| crystal | case | method | remark | result |
|---|---|---|---|---|
| SiCl4* → SiCl3* + Cl* step on Si-terminated C54-TiSi2(111) at an Cl precoverage of 10.3 nm⁻² | 1.36 nm² cell | harmonic transition-state theory on rev-vdW-DF2 | this method missed its lab check on clean surfaces' barriers; the surface itself rearranges; the layer rearranges into a lower form than its reference; an adsorbed state may be short-lived; the layer has a lower arrangement that the search missed; the barrier may be too high, as the path starts above the reactants' lowest state; counts from the reactant's rearranged layer; the top may be too high, as its layer is in a higher form than the reactant's; may include a further rebuilding of the surface; the barrier may be too low, as DFT didn't follow the whole path; may be too fast, as any rise to the separated fragments isn't counted | log10 of the forward rate constant in s⁻¹ (200 °C) -9.5; log10 of the forward rate constant in s⁻¹ (300 °C) -5.5; log10 of the forward rate constant in s⁻¹ (400 °C) -2.8 |
| elementary step CH3OH* → CH3* + OH* on Ti5Si3(0001) with mixed Si/Ti termination | - | harmonic transition-state theory on r2SCAN+rVV10//rev-vdW-DF2 | the same calculation in rev-vdW-DF2 missed its lab check on barriers; run without spin, with rev-vdW-DF2's change with spin added; the program warned about an electronic state | log10 of the forward rate constant in s⁻¹ (200 °C) 5.6; log10 of the forward rate constant in s⁻¹ (300 °C) 6.9; log10 of the forward rate constant in s⁻¹ (400 °C) 7.8; log10 of the backward rate constant in s⁻¹ (300 °C, per site at unit coverages) -22.4; log10 of the reaction probability per collision from the gas (300 °C) -0.1 |
| CH3N(CH3)CH2C(CH2)O* → CH3N(CH3)CHC(CH2)O* + H* on the Ni/Si-terminated NiSi(010) surface (lattice parameters b < a < c) | - | harmonic transition-state theory on r2SCAN+rVV10//rev-vdW-DF2 | the same calculation in rev-vdW-DF2 missed its lab check on barriers | log10 of the forward rate constant in s⁻¹ (200 °C) 7.7; log10 of the forward rate constant in s⁻¹ (300 °C) 9.0; log10 of the forward rate constant in s⁻¹ (400 °C) 9.9; log10 of the backward rate constant in s⁻¹ (300 °C, per site at unit coverages) 1.3 |
| elementary step cyclo[C(CHO)CHCHCHCH]* → cyclo[C(CO)CHCHCHCH]* + H* on the Rh(100) surface | - | harmonic transition-state theory on optB88-vdW//rev-vdW-DF2 | the same calculation in rev-vdW-DF2 missed its lab check on barriers | log10 of the forward rate constant in s⁻¹ (200 °C) 5.8; log10 of the forward rate constant in s⁻¹ (300 °C) 7.0; log10 of the forward rate constant in s⁻¹ (400 °C) 7.9; log10 of the backward rate constant in s⁻¹ (300 °C, per site at unit coverages) 6.1 |
| elementary step CH3CH2I* → CH2CH2I* + H* on CO-covered Ir(111) with 7.8 preadsorbed CO per nm² | 1.03 nm² cell | harmonic transition-state theory on rev-vdW-DF2 | this method missed its lab check on clean surfaces' barriers; the layer rearranges into a higher form than its reference, and a lower one may exist; the barrier may be too high, as the path starts above the reactants' lowest state | log10 of the forward rate constant in s⁻¹ (200 °C) -4.8; log10 of the forward rate constant in s⁻¹ (300 °C) -1.9; log10 of the forward rate constant in s⁻¹ (400 °C) 0.1; log10 of the backward rate constant in s⁻¹ (300 °C, per site at unit coverages) 4.1 |
| the reaction Al(C2H5)3* + CuCl* → Al(C2H5)3Cl* + Cu* on Al/Cu-terminated η2-CuAl(001) (axes b < c < a) | - | harmonic transition-state theory on rev-vdW-DF2 | this method missed its lab check on barriers; only an estimate, as no saddle converged | log10 of the forward rate constant in s⁻¹ (200 °C, per site at unit coverages) 4.0; log10 of the forward rate constant in s⁻¹ (300 °C, per site at unit coverages) 5.4; log10 of the forward rate constant in s⁻¹ (400 °C, per site at unit coverages) 6.4; log10 of the backward rate constant in s⁻¹ (300 °C, per site at unit coverages) 8.8 |
| elementary step HCOOH* → COOH* + H* on N(CH3)2-covered Mo(110) with 2.7 preadsorbed N(CH3)2 per nm² | 1.12 nm² cell | harmonic transition-state theory on rev-vdW-DF2 | this method missed its lab check on clean surfaces' barriers | log10 of the forward rate constant in s⁻¹ (200 °C) 11.2; log10 of the forward rate constant in s⁻¹ (300 °C) 11.6; log10 of the forward rate constant in s⁻¹ (400 °C) 11.9; log10 of the backward rate constant in s⁻¹ (300 °C, per site at unit coverages) 4.1 |
| reaction Ni(CH2CHCH2)(Cp)* → Ni(CH2CHCH2)* + (Cp)* on Si-terminated NiSi2(111) precovered with 5.2 H per nm² | 1.15 nm² cell | harmonic transition-state theory on r2SCAN+rVV10//rev-vdW-DF2 | the same calculation in rev-vdW-DF2 missed its lab check on clean surfaces' barriers; DFT didn't follow the whole path; may be too fast, as any rise to the separated fragments isn't counted | log10 of the forward rate constant in s⁻¹ (200 °C) 6.7; log10 of the forward rate constant in s⁻¹ (300 °C) 7.9; log10 of the forward rate constant in s⁻¹ (400 °C) 8.8; log10 of the reaction probability per collision from the gas (300 °C, if the layer doesn't block it) 0.0 |
| reaction Ru(C6H6)(chd)* → Ru(cyclo[CH2CHCHCHCHCH])(C6H6)* + H* on Ru(10-15) precovered with 5.9 NH per nm² | 1.69 nm² cell, chd: 1,3-cyclohexadiene | harmonic transition-state theory on r2SCAN+rVV10//rev-vdW-DF2 | the same calculation in rev-vdW-DF2 missed its lab check on clean surfaces' barriers; the layer rearranges into a higher form than its reference, and a lower one may exist; the barrier may be far too high, as the path may not begin at the reactant's lowest pose; the search may have missed a lower arrangement of the layer; DFT didn't follow the whole path; may be too fast, as any rise to the separated fragments isn't counted | log10 of the forward rate constant in s⁻¹ (200 °C) 3.7; log10 of the forward rate constant in s⁻¹ (300 °C) 5.2; log10 of the forward rate constant in s⁻¹ (400 °C) 6.3 |
| reaction tmeda* → CH3N(CH2)CH2CH2N(CH3)CH3* + H* on Al-terminated Ni2Al3(10-11) | tmeda: tetramethylethylenediamine | harmonic transition-state theory on rev-vdW-DF2 | this method missed its lab check on barriers | log10 of the forward rate constant in s⁻¹ (200 °C) 1.3; log10 of the forward rate constant in s⁻¹ (300 °C) 3.3; log10 of the forward rate constant in s⁻¹ (400 °C) 4.8; log10 of the backward rate constant in s⁻¹ (300 °C, per site at unit coverages) -2.5; log10 of the reaction probability per collision from the gas (300 °C) -2.3 |
| the reaction Co(EtCp)2* → Co(EtCp)* + (EtCp)* on Si-terminated CoSi2(111) precovered with 5.4 Cl per nm² | 1.49 nm² cell | harmonic transition-state theory on rev-vdW-DF2 | this method missed its lab check on clean surfaces' barriers; includes a transfer of charge that depends on the cell, and is probably overstated; the saddle has no imaginary mode on a rigid slab; DFT didn't follow the whole path; the saddle is mainly another motion than the bond's breaking; may be too fast, as any rise to the separated fragments isn't counted | log10 of the forward rate constant in s⁻¹ (200 °C) -13.3; log10 of the forward rate constant in s⁻¹ (300 °C) -8.9; log10 of the forward rate constant in s⁻¹ (400 °C) -5.8 |
| SiCl4* → SiCl3* + Cl* over Si-terminated NbSi2(10-12) in the presence of 3.3 N(CH3)2 per nm² | 1.53 nm² cell | harmonic transition-state theory on RPBE//rev-vdW-DF2 | the search may have missed a lower arrangement of the layer; may be too fast, as any rise to the separated fragments isn't counted; the reactant is unbound in this method, so this means little | log10 of the forward rate constant in s⁻¹ (200 °C) -6.7; log10 of the forward rate constant in s⁻¹ (300 °C) -3.4; log10 of the forward rate constant in s⁻¹ (400 °C) -1.2 |